{"compound": "triclinic C7H6N4S3", "space_group": "#2", "method": "HSE06+D3", "calculated electronic band gap [eV]": 2.81}